{"formula": "Li6BiP", "sg": "R-3m", "xc": "r2SCAN shifted to the HSE06 gap", "calculated absorption onset relative to the band gap [eV]": 1.45, "photon energy at which the direct absorption coefficient reaches 10 μm⁻¹ [eV]": 2.98, "linear absorption coefficient (direct transitions, 589 nm) [per μm]": 0.16, "η_max of an ideal 0.5 μm thick solar cell (direct transitions only) [%]": 5.6}
{"formula": "monoclinic Rb2Cd2Po2S", "sg": "C2/m, #12", "xc": "r2SCAN+rVV10 shifted to the HSE06 gap", "calculated absorption onset relative to the band gap [eV]": 0.10, "photon energy at which the direct absorption coefficient reaches 10 μm⁻¹ [eV]": 2.40, "linear absorption coefficient (direct transitions, 589 nm) [per μm]": 4.6, "η_max of an ideal 0.5 μm thick solar cell (direct transitions only) [%]": 26.3}
{"formula": "FrLiCdO2", "sg": "C2/m", "xc": "r2SCAN shifted to the HSE06 gap", "calculated absorption onset relative to the band gap [eV]": 0.12, "photon energy at which the direct absorption coefficient reaches 10 μm⁻¹ [eV]": 3.81, "linear absorption coefficient (direct transitions, 589 nm) [per μm]": 0.00, "η_max of an ideal 0.5 μm thick solar cell (direct transitions only) [%]": 9.6}
{"formula": "monoclinic CsCr5S8", "sg": "C2/m, #12", "xc": "r2SCAN shifted to the HSE06 gap", "calculated absorption onset relative to the band gap [eV]": 0.17, "photon energy at which the direct absorption coefficient reaches 10 μm⁻¹ [eV]": 2.48, "linear absorption coefficient (direct transitions, 589 nm) [per μm]": 0.43, "η_max of an ideal 0.5 μm thick solar cell (direct transitions only) [%]": 18.0}
{"formula": "tetragonal Hg2Cd2ZnTe5", "sg": "I-4m2, #119", "xc": "r2SCAN+rVV10 shifted to the HSE06 gap", "calculated absorption onset relative to the band gap [eV]": 0.06, "photon energy at which the direct absorption coefficient reaches 10 μm⁻¹ [eV]": 1.92, "linear absorption coefficient (direct transitions, 589 nm) [per μm]": 14, "η_max of an ideal 0.5 μm thick solar cell (direct transitions only) [%]": 27.0}
{"formula": "triclinic HoPSe4", "sg": "P-1, #2", "xc": "r2SCAN+rVV10 shifted to the HSE06 gap", "remark": "4f levels left out", "calculated absorption onset relative to the band gap [eV]": 0.44, "photon energy at which the direct absorption coefficient reaches 10 μm⁻¹ [eV]": 3.14, "linear absorption coefficient (direct transitions, 589 nm) [per μm]": 0.61, "η_max of an ideal 0.5 μm thick solar cell (direct transitions only) [%]": 14.9}
{"formula": "orthorhombic Pr5Si3N9", "sg": "Cmce, #64", "xc": "r2SCAN shifted to the HSE06 gap", "remark": "4f levels left out", "calculated absorption onset relative to the band gap [eV]": 0.32, "photon energy at which the direct absorption coefficient reaches 10 μm⁻¹ [eV]": 3.40, "linear absorption coefficient (direct transitions, 589 nm) [per μm]": 0.00, "η_max of an ideal 0.5 μm thick solar cell (direct transitions only) [%]": 4.7}
{"formula": "rhombohedral CaCdAsH", "sg": "R-3m, #166", "xc": "r2SCAN shifted to the HSE06 gap", "calculated absorption onset relative to the band gap [eV]": 0.28, "photon energy at which the direct absorption coefficient reaches 10 μm⁻¹ [eV]": 2.74, "linear absorption coefficient (direct transitions, 589 nm) [per μm]": 7.2, "η_max of an ideal 0.5 μm thick solar cell (direct transitions only) [%]": 20.0}
{"formula": "orthorhombic CoO2", "sg": "Pnma, #62", "xc": "r2SCAN+U shifted to the HSE06 gap", "calculated absorption onset relative to the band gap [eV]": 0.16, "photon energy at which the direct absorption coefficient reaches 10 μm⁻¹ [eV]": 1.96, "linear absorption coefficient (direct transitions, 589 nm) [per μm]": 23, "η_max of an ideal 0.5 μm thick solar cell (direct transitions only) [%]": 23.7}
{"formula": "monoclinic Ba2DyWO6", "sg": "C2/m, #12", "xc": "r2SCAN+U shifted to the HSE06 gap", "remark": "4f levels left out", "calculated absorption onset relative to the band gap [eV]": 1.72, "photon energy at which the direct absorption coefficient reaches 10 μm⁻¹ [eV]": 2.67, "linear absorption coefficient (direct transitions, 589 nm) [per μm]": 0.23, "η_max of an ideal 0.5 μm thick solar cell (direct transitions only) [%]": 7.2}
{"formula": "monoclinic K3HgF6", "sg": "P2_1/c, #14", "xc": "r2SCAN shifted to the HSE06 gap", "calculated absorption onset relative to the band gap [eV]": 0.08, "photon energy at which the direct absorption coefficient reaches 10 μm⁻¹ [eV]": 3.81, "linear absorption coefficient (direct transitions, 589 nm) [per μm]": 0.00, "η_max of an ideal 0.5 μm thick solar cell (direct transitions only) [%]": 10.3}
{"formula": "Ho2Ti2O5S2", "sg": "I4/mmm", "xc": "r2SCAN shifted to the HSE06 gap", "remark": "4f levels left out", "calculated absorption onset relative to the band gap [eV]": 0.91, "photon energy at which the direct absorption coefficient reaches 10 μm⁻¹ [eV]": 3.54, "linear absorption coefficient (direct transitions, 589 nm) [per μm]": 0.050, "η_max of an ideal 0.5 μm thick solar cell (direct transitions only) [%]": 6.5}